Relaxed structures from a DFT study of Al on S's site in free-standing monolayer 1T-HfS2

They can include metastable forms and reference structures, such as a clean host or a free molecule. Learned potentials proposed many of the starting structures, and made any amorphous part.

A slab (AlHf36S71, charge +2, net moment 1 μB), relaxed in r2SCAN+rVV10:
108
Lattice="21.7999 0 0 -10.8999 18.8793 0 0 0 19" pbc="T T F"
S 20.003 0.929 7.704
S 0.114 4.238 7.704
S 17.937 4.328 7.701
S 1.801 1.058 7.947
S 16.318 1.063 7.947
S -1.845 7.362 7.948
S 3.752 4.252 7.962
S 1.903 7.378 7.984
S 0.006 10.502 8.046
S 7.278 16.689 7.984
S 10.91 16.653 7.965
S 3.624 16.769 8.046
S 5.468 1.071 8.08
S 9.078 1.076 8.132
S 12.689 1.078 8.088
S 14.458 4.239 8.067
S 5.494 7.353 8.144
S 16.275 7.386 8.067
S -3.672 10.498 8.089
S 3.672 10.488 8.107
S -5.476 13.626 8.133
S -1.831 13.64 8.097
S 1.823 13.631 8.087
S 5.47 13.602 8.108
S 9.096 13.592 8.145
S -7.277 16.755 8.081
S -3.641 16.786 8.104
S -0.012 16.791 8.096
S 7.283 4.22 8.162
S 10.884 4.225 8.173
S 9.088 7.353 8.218
S 12.683 7.362 8.191
S 7.291 10.475 8.184
S 10.893 10.48 8.219
S 14.5 10.489 8.174
S 12.704 13.609 8.163
Hf 19.874 3.21 8.62
Hf 1.951 3.237 9.171
Hf 10.889 18.719 9.173
Hf 0.033 6.33 9.258
Hf 7.251 18.833 9.258
Hf 3.632 0.001 9.448
Hf 16.304 3.176 9.355
Hf 18.119 6.318 9.356
Hf 3.664 6.345 9.521
Hf -1.82 9.451 9.451
Hf 1.814 9.463 9.479
Hf -3.633 12.592 9.541
Hf -0.005 12.593 9.512
Hf 3.626 12.59 9.537
Hf -5.443 15.736 9.538
Hf -1.817 15.733 9.539
Hf 1.808 15.734 9.511
Hf 5.429 15.724 9.48
Hf 9.054 15.682 9.522
Hf -3.632 18.871 9.538
Hf -0.004 18.876 9.541
Hf 3.622 18.877 9.451
Hf 5.496 3.138 9.561
Hf 9.095 3.148 9.602
Hf 12.704 3.146 9.57
Hf 7.277 6.299 9.639
Hf 14.506 6.309 9.574
Hf -5.455 9.451 9.57
Hf 5.459 9.454 9.598
Hf -7.262 12.575 9.603
Hf 7.259 12.572 9.598
Hf 10.9 12.575 9.64
Hf -9.053 15.697 9.562
Hf 10.894 6.297 9.655
Hf 9.086 9.438 9.671
Hf 12.71 9.444 9.656
S 18.421 2.171 10.572
S -1.752 4.986 10.572
S 3.487 2.146 10.826
S 1.718 5.148 10.758
S -0.013 8.29 10.829
S -9.197 17.934 10.827
S 5.53 17.892 10.829
S 9.117 17.965 10.76
S 14.629 2.104 10.889
S 16.438 5.193 10.861
S -3.59 8.305 10.889
S -1.806 11.495 10.938
S 1.801 11.516 10.949
S 3.644 14.708 10.949
S 1.858 17.843 10.937
S -5.507 17.864 10.944
S 7.234 2.084 11.008
S 10.917 2.081 11.011
S 5.389 5.232 10.993
S 12.753 5.224 11.035
S 3.582 8.371 10.971
S 14.569 8.37 11.035
S -5.427 11.531 11.012
S 5.425 11.552 11.018
S -7.271 14.72 11.009
S -3.637 14.689 10.977
S 0.008 14.679 10.958
S 7.258 14.738 10.972
S 10.88 14.744 10.995
S -1.822 17.831 10.977
S 9.074 5.226 11.071
S 7.235 8.393 11.071
S 10.904 8.388 11.099
S 9.066 11.564 11.072
S 12.727 11.555 11.072
Al -1.055 2.704 11.299

A slab (AlHf36S71, charge +2, net moment 1 μB), relaxed in r2SCAN+rVV10:
108
Lattice="21.7999 0 0 -10.8999 18.8793 0 0 0 19" pbc="T T F"
S 1.869 1.018 7.663
S 19.97 1.106 7.82
S -0.056 4.178 7.82
S 3.772 4.25 7.803
S 10.922 16.635 7.803
S 5.527 1.08 7.879
S 18.028 4.275 7.898
S 1.834 7.347 7.945
S -7.255 16.699 7.88
S 7.271 16.764 7.946
S 9.117 1.076 8.024
S 12.717 1.077 8.049
S 16.319 1.085 7.985
S 7.32 4.22 8.026
S 5.492 7.346 8.029
S -1.864 7.35 7.984
S -3.658 10.474 8.049
S -0.002 10.485 8
S 3.659 10.481 8.02
S -5.456 13.592 8.024
S -1.815 13.62 8.015
S 1.828 13.629 8.016
S 5.47 13.616 8.02
S 9.101 13.597 8.03
S 12.722 13.576 8.026
S -3.608 16.767 7.968
S 0.014 16.787 8.015
S 3.635 16.785 8
S 10.908 4.218 8.101
S 14.508 4.222 8.086
S 9.104 7.342 8.113
S 12.71 7.346 8.138
S 16.314 7.351 8.086
S 7.295 10.472 8.071
S 10.91 10.47 8.114
S 14.518 10.471 8.101
Hf 1.913 3.203 8.936
Hf 10.899 18.768 8.936
Hf 19.785 3.261 9.125
Hf -7.211 18.847 9.131
Hf -0.002 6.304 9.331
Hf 7.256 18.875 9.332
Hf 5.513 3.16 9.355
Hf 3.648 6.321 9.399
Hf -1.807 9.45 9.438
Hf 1.819 9.443 9.414
Hf 0.01 12.585 9.449
Hf -5.419 15.717 9.393
Hf -1.799 15.723 9.433
Hf 1.823 15.724 9.449
Hf 5.448 15.729 9.414
Hf 9.066 15.706 9.399
Hf 12.737 15.67 9.355
Hf -3.605 18.861 9.393
Hf 3.629 18.866 9.438
Hf 9.099 3.14 9.514
Hf 12.696 3.147 9.527
Hf 16.276 3.14 9.491
Hf 7.281 6.304 9.522
Hf -3.664 6.36 9.491
Hf 5.458 9.444 9.481
Hf -5.461 9.457 9.528
Hf -7.252 12.576 9.515
Hf -3.619 12.583 9.465
Hf 3.637 12.584 9.455
Hf 7.266 12.576 9.481
Hf 10.897 12.568 9.523
Hf 0.01 18.869 9.465
Hf 10.901 6.296 9.578
Hf 14.519 6.302 9.569
Hf 9.089 9.436 9.554
Hf 12.715 9.438 9.578
S 3.482 2.055 10.671
S 18.286 2.117 10.75
S -1.774 5.131 10.75
S 1.789 5.056 10.654
S -5.524 17.873 10.744
S 9.232 17.949 10.655
S -9.122 17.983 10.672
S 5.395 5.185 10.849
S 0.015 8.32 10.831
S 10.924 14.761 10.849
S 5.519 17.853 10.832
S 7.204 2.074 10.855
S 10.893 2.07 10.944
S 14.558 2.068 10.93
S 16.387 5.223 10.933
S 3.607 8.342 10.869
S -3.596 8.384 10.93
S -1.8 11.524 10.89
S 1.821 11.511 10.876
S 5.446 11.54 10.912
S -5.43 11.557 10.944
S -7.278 14.75 10.856
S -3.642 14.706 10.87
S 0.005 14.681 10.882
S 3.658 14.693 10.876
S 7.296 14.731 10.869
S -1.84 17.827 10.87
S 1.837 17.823 10.89
S 9.057 5.221 10.97
S 12.72 5.224 10.995
S 7.24 8.383 10.957
S 10.892 8.395 11.008
S 14.553 8.398 10.996
S 9.076 11.564 10.957
S 12.723 11.571 10.971
Al 1.232 1.387 11.337

A slab (AlHf36S71, net moment 3 μB), relaxed in r2SCAN+rVV10:
108
Lattice="21.7999 0 0 -10.8999 18.8793 0 0 0 19" pbc="T T F"
S 0 4.252 7.684
S 1.774 1.014 7.826
S 20.024 1.014 7.824
S 3.742 4.282 7.798
S 18.056 4.281 7.795
S 5.461 1.06 7.933
S 16.337 1.06 7.932
S -1.872 7.388 7.87
S 1.871 7.388 7.871
S 10.899 16.638 7.879
S 9.087 1.069 8.002
S 12.71 1.069 8.001
S 7.286 4.221 8.009
S 10.899 4.222 8.039
S 14.512 4.221 8.007
S 5.488 7.369 7.999
S 16.309 7.37 7.996
S -3.667 10.5 8.005
S -0.001 10.512 7.955
S 3.665 10.5 8.006
S -5.47 13.622 8.021
S -1.828 13.642 7.995
S 1.826 13.642 7.996
S 5.468 13.622 8.022
S 9.091 13.604 8.049
S 12.707 13.604 8.049
S -7.281 16.742 7.97
S 7.279 16.741 7.969
S -3.638 16.782 7.981
S -0.001 16.792 8
S 3.636 16.782 7.98
S 9.089 7.354 8.075
S 12.708 7.354 8.075
S 7.285 10.482 8.062
S 10.899 10.478 8.097
S 14.513 10.482 8.061
Hf 1.912 3.209 8.964
Hf 19.883 3.209 8.964
Hf 10.899 18.653 9.138
Hf 0 6.36 9.157
Hf 18.129 6.34 9.345
Hf -7.26 18.877 9.328
Hf 7.258 18.875 9.325
Hf 7.266 0 9.409
Hf 10.899 0.002 9.44
Hf 14.531 0 9.407
Hf 5.476 3.147 9.393
Hf 16.32 3.147 9.391
Hf 3.67 6.339 9.35
Hf -1.818 9.466 9.388
Hf 1.814 9.466 9.39
Hf -3.629 12.595 9.448
Hf -0.001 12.599 9.423
Hf 3.627 12.594 9.448
Hf -5.438 15.733 9.423
Hf -1.815 15.737 9.434
Hf 1.812 15.737 9.434
Hf 5.436 15.733 9.422
Hf 9.089 3.151 9.46
Hf 12.708 3.151 9.459
Hf 7.277 6.299 9.492
Hf 10.899 6.301 9.521
Hf 14.522 6.3 9.492
Hf 9.083 9.438 9.538
Hf 12.714 9.438 9.537
Hf -5.449 9.451 9.485
Hf 5.447 9.451 9.487
Hf -7.254 12.564 9.496
Hf 7.253 12.564 9.496
Hf 10.899 12.569 9.528
Hf -9.039 15.67 9.465
Hf 9.039 15.67 9.467
S 3.47 2.162 10.666
S 18.329 2.16 10.663
S -1.711 5.144 10.696
S 1.71 5.141 10.7
S 5.379 5.232 10.845
S 16.419 5.232 10.841
S -0.001 8.317 10.754
S -9.156 17.915 10.752
S -5.501 17.874 10.828
S 5.5 17.874 10.826
S 9.153 17.914 10.751
S 7.218 2.105 10.866
S 10.9 2.094 10.892
S 14.581 2.104 10.865
S 9.063 5.229 10.932
S 12.735 5.229 10.932
S -3.589 8.355 10.852
S 3.589 8.356 10.855
S 7.237 8.38 10.94
S 14.561 8.381 10.939
S -5.426 11.544 10.924
S -1.806 11.523 10.864
S 1.804 11.524 10.866
S 5.425 11.545 10.924
S -7.256 14.716 10.915
S -3.637 14.702 10.875
S -0.001 14.691 10.876
S 3.635 14.703 10.875
S 7.255 14.715 10.915
S 10.899 14.716 10.905
S -1.835 17.845 10.868
S 1.833 17.845 10.867
S 10.899 8.384 10.978
S 9.069 11.549 10.962
S 12.729 11.549 10.962
Al 0.004 3.524 11.316

A slab (AlHf36S71, net moment 1 μB), relaxed in r2SCAN+rVV10:
108
Lattice="21.7999 0 0 -10.8999 18.8793 0 0 0 19" pbc="T T F"
S 20.007 0.914 7.71
S 0.129 4.24 7.711
S 17.942 4.324 7.72
S 1.807 1.055 7.975
S 16.309 1.054 7.961
S 3.725 4.234 7.981
S -1.841 7.373 7.96
S 1.896 7.375 7.975
S 7.277 16.697 7.975
S 10.912 16.684 7.981
S 5.465 1.065 8.09
S 9.077 1.068 8.138
S 12.691 1.072 8.093
S 7.277 4.209 8.148
S 14.469 4.227 8.057
S 5.483 7.348 8.129
S 16.29 7.381 8.056
S -3.666 10.499 8.092
S 0.002 10.505 8.052
S 3.662 10.489 8.093
S -5.469 13.631 8.137
S -1.829 13.642 8.102
S 1.817 13.635 8.092
S 5.463 13.609 8.092
S 9.094 13.603 8.128
S 12.71 13.62 8.146
S -7.273 16.761 8.09
S -3.641 16.786 8.119
S -0.012 16.789 8.103
S 3.62 16.772 8.052
S 10.886 4.216 8.161
S 9.086 7.347 8.183
S 12.691 7.356 8.169
S 7.283 10.478 8.154
S 10.896 10.483 8.183
S 14.508 10.49 8.16
Hf 19.884 3.204 8.625
Hf 1.924 3.225 9.223
Hf 10.886 18.749 9.225
Hf 0.027 6.327 9.273
Hf 7.252 18.84 9.273
Hf 16.318 3.172 9.371
Hf 18.127 6.31 9.37
Hf 3.63 0.002 9.476
Hf 14.53 0.001 9.47
Hf 3.651 6.342 9.516
Hf -1.819 9.442 9.469
Hf 1.81 9.459 9.483
Hf -0.003 12.588 9.525
Hf 3.624 12.592 9.53
Hf 1.814 15.735 9.525
Hf 5.43 15.729 9.483
Hf 9.05 15.694 9.515
Hf 5.486 3.143 9.563
Hf 9.096 3.146 9.596
Hf 12.712 3.146 9.568
Hf 7.272 6.299 9.616
Hf 10.895 6.298 9.627
Hf 14.516 6.303 9.564
Hf -5.453 9.444 9.567
Hf 9.083 9.44 9.633
Hf 12.71 9.442 9.626
Hf 5.453 9.454 9.575
Hf -7.26 12.576 9.595
Hf -3.629 12.587 9.553
Hf 7.256 12.578 9.574
Hf 10.898 12.579 9.614
Hf -9.062 15.704 9.562
Hf -5.444 15.735 9.551
Hf -1.812 15.73 9.557
Hf -3.632 18.873 9.552
Hf 0.002 18.875 9.554
S 18.443 2.17 10.587
S -1.741 4.97 10.587
S 1.721 5.163 10.784
S -0.012 8.293 10.849
S 9.105 17.955 10.784
S 3.495 2.144 10.86
S 14.627 2.11 10.906
S 16.428 5.201 10.873
S -3.596 8.305 10.905
S -9.192 17.928 10.86
S 5.529 17.89 10.85
S 7.237 2.093 11.013
S 10.916 2.089 11.019
S 5.395 5.24 10.995
S 12.749 5.233 11.029
S 3.59 8.374 10.969
S 7.24 8.395 11.05
S 14.56 8.371 11.027
S -5.434 11.529 11.018
S -1.807 11.498 10.953
S 1.807 11.516 10.962
S 5.43 11.55 11.002
S 9.067 11.56 11.049
S 12.722 11.551 11.049
S -7.276 14.713 11.012
S -3.639 14.687 10.996
S 0.01 14.678 10.975
S 3.648 14.703 10.961
S 7.26 14.731 10.968
S 10.877 14.735 10.993
S -1.822 17.835 10.997
S 1.855 17.842 10.953
S -5.5 17.86 10.964
S 9.075 5.234 11.051
S 10.902 8.391 11.07
Al -1.047 2.703 11.29

A slab (AlHf36S71, net moment 3 μB), relaxed in r2SCAN+rVV10:
108
Lattice="21.7999 0 0 -10.8999 18.8793 0 0 0 19" pbc="T T F"
S 1.84 1.034 7.811
S 19.962 1.035 7.813
S 0.001 4.218 7.812
S 5.471 1.054 7.902
S 9.091 1.057 7.944
S 12.71 1.058 7.944
S 16.331 1.055 7.903
S 3.693 4.228 7.86
S 7.283 4.202 7.948
S 14.52 4.202 7.948
S 18.108 4.228 7.86
S -1.832 7.356 7.901
S 1.833 7.355 7.901
S 5.464 7.351 7.948
S 16.337 7.351 7.948
S -3.644 10.49 7.943
S 0.001 10.494 7.928
S 3.646 10.49 7.943
S -5.454 13.624 7.945
S -1.819 13.633 7.941
S 1.821 13.633 7.941
S 5.456 13.625 7.945
S 10.901 16.714 7.865
S -7.261 16.76 7.904
S -3.628 16.778 7.93
S 0.001 16.785 7.942
S 3.63 16.778 7.93
S 7.264 16.76 7.904
S 10.901 4.204 7.967
S 9.09 7.345 7.974
S 12.712 7.345 7.974
S 7.276 10.484 7.968
S 10.901 10.483 7.975
S 14.526 10.484 7.969
S 9.083 13.619 7.951
S 12.719 13.619 7.951
Hf 1.847 3.164 9.16
Hf 19.95 3.164 9.159
Hf 10.903 18.848 9.165
Hf 0.002 6.303 9.311
Hf -7.257 18.874 9.315
Hf 7.26 18.875 9.314
Hf 7.269 0.001 9.361
Hf 10.901 0.002 9.384
Hf 14.533 0 9.36
Hf 5.441 3.139 9.359
Hf 9.078 3.148 9.394
Hf 12.719 3.148 9.395
Hf 16.354 3.142 9.36
Hf -3.624 6.291 9.359
Hf 3.629 6.29 9.36
Hf 7.265 6.29 9.394
Hf 10.901 6.293 9.414
Hf 14.537 6.292 9.395
Hf -5.45 9.436 9.394
Hf -1.817 9.44 9.358
Hf 1.82 9.439 9.358
Hf 5.452 9.436 9.395
Hf 9.084 9.44 9.415
Hf 12.717 9.44 9.415
Hf -7.27 12.589 9.397
Hf -3.634 12.585 9.385
Hf 0.001 12.586 9.374
Hf 3.637 12.585 9.384
Hf 7.272 12.59 9.396
Hf 10.9 12.59 9.397
Hf -9.083 15.742 9.363
Hf -5.451 15.731 9.361
Hf -1.816 15.732 9.374
Hf 1.818 15.732 9.374
Hf 5.452 15.731 9.362
Hf 9.084 15.745 9.363
S 3.576 2.097 10.728
S 18.229 2.098 10.727
S -1.785 5.191 10.725
S 1.785 5.191 10.725
S -9.11 17.884 10.73
S 9.112 17.883 10.73
S 7.249 2.091 10.808
S 10.901 2.093 10.827
S 14.553 2.091 10.809
S 5.428 5.231 10.805
S 9.075 5.239 10.84
S 12.726 5.239 10.84
S 16.374 5.231 10.805
S -3.617 8.377 10.808
S 0.001 8.367 10.779
S 3.619 8.377 10.808
S 7.259 8.385 10.84
S 14.543 8.385 10.841
S -5.444 11.539 10.828
S -1.812 11.528 10.809
S 1.814 11.528 10.809
S 5.446 11.539 10.827
S 9.084 11.547 10.842
S 12.718 11.546 10.842
S -7.269 14.703 10.811
S -3.637 14.69 10.81
S 0.001 14.683 10.811
S 3.639 14.69 10.81
S 7.271 14.703 10.811
S 10.901 14.71 10.81
S -5.468 17.842 10.782
S -1.824 17.831 10.81
S 1.826 17.831 10.809
S 5.47 17.842 10.782
S 10.901 8.39 10.853
Al 0.005 2.094 11.189

A slab (AlHf36S71, net moment 1 μB), relaxed in r2SCAN+rVV10:
108
Lattice="21.7999 0 0 -10.8999 18.8793 0 0 0 19" pbc="T T F"
S 1.854 1.028 7.759
S 3.705 4.242 7.84
S 10.895 16.693 7.838
S 5.478 1.064 7.919
S 19.924 1.077 7.856
S -0.054 4.23 7.857
S 1.817 7.363 7.929
S -7.266 16.749 7.919
S 7.247 16.77 7.928
S 9.092 1.06 7.993
S 12.711 1.063 8.009
S 16.325 1.067 7.97
S 7.283 4.201 7.982
S 10.907 4.201 8.027
S 14.537 4.197 8.032
S 18.16 4.198 7.988
S 9.1 7.339 8.015
S 12.726 7.335 8.041
S 16.35 7.336 8.033
S -1.846 7.353 7.97
S 5.473 7.354 7.967
S -3.649 10.485 8.009
S -0.015 10.495 7.978
S 3.639 10.493 7.971
S 7.279 10.48 7.992
S 10.91 10.474 8.015
S 14.532 10.478 8.027
S -5.456 13.62 7.993
S -1.828 13.635 7.994
S 1.809 13.638 7.984
S 5.448 13.626 7.97
S 9.083 13.607 7.966
S 12.72 13.616 7.982
S -3.632 16.78 7.971
S -0.006 16.79 7.993
S 3.619 16.79 7.978
Hf 1.842 3.178 9.089
Hf 10.885 18.841 9.084
Hf 3.628 0.002 9.284
Hf 7.262 0.001 9.398
Hf 10.899 0.004 9.441
Hf 14.535 0.005 9.426
Hf -1.789 3.129 9.358
Hf 5.446 3.148 9.377
Hf 9.087 3.151 9.443
Hf 0.001 6.301 9.363
Hf 3.618 6.294 9.362
Hf 7.263 6.295 9.425
Hf -1.821 9.434 9.427
Hf 1.816 9.443 9.391
Hf 5.448 9.436 9.415
Hf 9.084 9.438 9.448
Hf -3.638 12.584 9.441
Hf -0.004 12.586 9.421
Hf 3.632 12.586 9.414
Hf 7.268 12.588 9.415
Hf 10.895 12.587 9.424
Hf 14.531 12.58 9.443
Hf -5.454 15.735 9.398
Hf -1.819 15.733 9.424
Hf 1.814 15.735 9.421
Hf 5.446 15.73 9.39
Hf 9.074 15.744 9.362
Hf 12.713 15.735 9.377
Hf 7.26 18.873 9.363
Hf 12.734 3.146 9.466
Hf 16.384 3.139 9.45
Hf -3.61 6.266 9.451
Hf 10.904 6.291 9.471
Hf 14.546 6.285 9.477
Hf -5.442 9.423 9.466
Hf 12.72 9.436 9.471
S 3.51 2.107 10.71
S 1.809 5.169 10.727
S -9.156 17.933 10.709
S 9.145 17.874 10.725
S 7.221 2.098 10.841
S 18.221 2.055 10.828
S -1.753 5.217 10.828
S 5.415 5.23 10.82
S 0.014 8.371 10.83
S 3.621 8.371 10.826
S 1.817 11.529 10.846
S 5.447 11.538 10.85
S -7.291 14.722 10.841
S 3.64 14.686 10.846
S 7.277 14.703 10.826
S 10.894 14.72 10.819
S 5.474 17.827 10.83
S -5.502 17.86 10.796
S 10.888 2.093 10.885
S 14.548 2.084 10.886
S 9.064 5.241 10.884
S 12.72 5.238 10.909
S 16.377 5.227 10.9
S -3.615 8.384 10.886
S 7.252 8.387 10.869
S 10.892 8.394 10.901
S 14.539 8.39 10.909
S -5.453 11.549 10.885
S -1.814 11.536 10.866
S 9.079 11.551 10.868
S 12.709 11.554 10.884
S -3.651 14.7 10.857
S -0.005 14.686 10.859
S -1.84 17.836 10.857
S 1.819 17.827 10.865
Al 0.095 2.038 11.241

A slab (AlHf36S71, charge +1, net moment 2 μB), relaxed in r2SCAN+rVV10:
108
Lattice="21.7999 0 0 -10.8999 18.8793 0 0 0 19" pbc="T T F"
S 1.867 1.019 7.677
S 19.974 1.111 7.842
S -0.059 4.173 7.84
S 3.77 4.252 7.822
S 10.919 16.634 7.822
S 5.525 1.08 7.879
S 18.031 4.274 7.918
S -7.255 16.7 7.879
S 9.116 1.079 8.028
S 16.32 1.086 7.997
S 7.317 4.222 8.031
S 1.835 7.344 7.956
S 5.488 7.348 8.048
S -1.864 7.35 7.997
S 0 10.484 8.01
S 3.661 10.479 8.032
S -5.459 13.592 8.028
S -1.814 13.619 8.015
S 1.829 13.628 8.025
S 5.472 13.617 8.033
S 9.097 13.599 8.048
S 12.72 13.578 8.031
S -3.609 16.768 7.972
S 0.016 16.787 8.015
S 3.638 16.785 8.011
S 7.274 16.765 7.956
S 12.717 1.079 8.051
S 10.906 4.223 8.113
S 14.509 4.224 8.091
S 9.101 7.345 8.129
S 16.313 7.35 8.091
S -3.659 10.474 8.051
S 7.296 10.472 8.094
S 10.906 10.471 8.129
S 14.512 10.469 8.113
S 12.705 7.348 8.153
Hf 1.917 3.196 8.959
Hf 10.908 18.766 8.961
Hf -7.207 18.845 9.147
Hf 19.782 3.263 9.158
Hf 0 6.303 9.346
Hf 7.259 18.874 9.348
Hf 5.509 3.155 9.366
Hf 3.647 6.315 9.421
Hf 1.817 9.44 9.428
Hf -1.809 9.451 9.447
Hf -5.423 15.72 9.397
Hf -1.802 15.725 9.436
Hf 5.45 15.732 9.429
Hf 9.071 15.709 9.42
Hf 12.739 15.677 9.366
Hf -3.608 18.863 9.397
Hf 3.627 18.867 9.447
Hf 9.092 3.138 9.52
Hf 12.69 3.146 9.536
Hf 16.271 3.141 9.501
Hf 7.278 6.299 9.537
Hf -3.668 6.364 9.501
Hf 5.457 9.443 9.501
Hf -5.463 9.463 9.536
Hf -7.254 12.583 9.521
Hf -3.621 12.586 9.469
Hf 0.007 12.587 9.457
Hf 3.636 12.585 9.468
Hf 7.267 12.579 9.501
Hf 10.9 12.573 9.537
Hf 1.82 15.727 9.457
Hf 0.006 18.87 9.469
Hf 10.899 6.294 9.593
Hf 14.517 6.303 9.579
Hf 9.089 9.436 9.577
Hf 12.715 9.44 9.593
S 3.49 2.048 10.695
S 1.786 5.059 10.672
S 9.228 17.949 10.674
S -9.111 17.978 10.696
S 18.278 2.117 10.775
S -1.778 5.14 10.774
S 0.013 8.323 10.848
S -5.515 17.868 10.754
S 5.515 17.853 10.849
S 7.211 2.069 10.864
S 14.555 2.066 10.94
S 5.396 5.18 10.872
S 16.384 5.225 10.944
S 3.609 8.342 10.887
S -3.595 8.388 10.94
S -1.799 11.526 10.897
S 1.819 11.513 10.89
S 5.444 11.541 10.928
S -7.269 14.746 10.864
S -3.639 14.706 10.879
S 0.005 14.681 10.888
S 3.656 14.694 10.891
S 7.297 14.729 10.888
S 10.929 14.762 10.872
S -1.838 17.825 10.878
S 1.835 17.822 10.897
S 10.893 2.067 10.956
S 9.057 5.217 10.984
S 12.721 5.222 11.011
S 7.24 8.38 10.979
S 10.895 8.394 11.026
S 14.555 8.398 11.011
S -5.427 11.559 10.956
S 9.08 11.566 10.979
S 12.726 11.573 10.984
Al 1.238 1.381 11.323

A slab (AlHf36S71, charge +1), relaxed in r2SCAN+rVV10:
108
Lattice="21.7999 0 0 -10.8999 18.8793 0 0 0 19" pbc="T T F"
S 20.013 0.877 7.722
S 0.163 4.255 7.721
S 17.932 4.331 7.743
S 1.82 1.046 8.038
S 16.3 1.051 7.99
S -1.843 7.382 7.992
S 1.903 7.376 8.015
S 7.28 16.689 8.015
S 12.687 1.075 8.148
S 3.704 4.216 8.055
S 14.473 4.228 8.114
S 16.293 7.378 8.115
S -3.671 10.501 8.149
S 0.001 10.507 8.097
S 3.664 10.488 8.142
S 1.816 13.635 8.137
S 5.466 13.608 8.142
S 10.916 16.715 8.061
S 3.618 16.77 8.096
S 5.458 1.062 8.166
S 9.072 1.068 8.198
S 7.27 4.206 8.215
S 10.885 4.214 8.22
S 5.482 7.343 8.18
S 9.085 7.347 8.246
S 12.693 7.356 8.225
S 7.287 10.478 8.208
S 10.897 10.486 8.247
S 14.51 10.493 8.222
S -5.473 13.635 8.2
S -1.835 13.644 8.162
S 9.099 13.608 8.182
S 12.709 13.629 8.217
S -7.275 16.768 8.167
S -3.646 16.788 8.184
S -0.017 16.792 8.162
Hf 19.903 3.192 8.581
Hf 1.873 3.206 9.304
Hf 0.018 6.308 9.289
Hf 10.875 18.808 9.313
Hf 7.261 18.856 9.288
Hf 16.351 3.166 9.405
Hf 18.15 6.282 9.406
Hf 14.535 0.005 9.512
Hf -1.821 9.435 9.513
Hf 1.807 9.449 9.522
Hf 5.437 15.737 9.522
Hf 3.622 0.007 9.558
Hf 10.901 0 9.608
Hf 5.463 3.141 9.627
Hf 12.724 3.147 9.621
Hf 3.639 6.326 9.558
Hf 14.527 6.296 9.61
Hf -5.448 9.433 9.623
Hf 5.45 9.45 9.622
Hf -3.633 12.585 9.609
Hf -0.004 12.586 9.57
Hf 3.625 12.591 9.573
Hf 7.258 12.583 9.622
Hf -9.074 15.727 9.629
Hf -5.451 15.737 9.621
Hf -1.816 15.732 9.612
Hf 1.815 15.736 9.569
Hf 9.058 15.714 9.56
Hf -3.637 18.877 9.619
Hf 9.09 3.147 9.656
Hf 7.266 6.294 9.67
Hf 10.897 6.295 9.681
Hf 9.083 9.44 9.689
Hf 12.714 9.442 9.682
Hf -7.264 12.581 9.658
Hf 10.899 12.587 9.672
S 18.483 2.175 10.577
S -1.724 4.928 10.577
S 1.701 5.175 10.832
S 9.082 17.967 10.835
S 3.492 2.147 10.928
S 14.639 2.108 10.942
S 16.437 5.193 10.917
S -3.59 8.293 10.944
S -0.011 8.284 10.873
S -9.195 17.931 10.931
S 5.536 17.893 10.873
S 5.387 5.244 11.044
S 3.584 8.37 11.008
S -1.804 11.494 10.999
S 1.809 11.512 10.994
S 5.429 11.549 11.046
S -3.636 14.684 11.05
S 0.013 14.676 11.019
S 3.651 14.703 10.994
S 7.259 14.737 11.008
S 10.868 14.739 11.046
S -1.818 17.833 11.049
S 1.86 17.841 10.998
S -5.498 17.859 11.035
S 7.235 2.096 11.072
S 10.92 2.089 11.065
S 9.074 5.237 11.107
S 12.754 5.231 11.073
S 7.236 8.396 11.095
S 10.901 8.39 11.122
S 14.563 8.365 11.074
S -5.433 11.524 11.066
S 12.718 11.55 11.108
S 9.063 11.561 11.096
S -7.281 14.713 11.074
Al -1.008 2.672 11.279
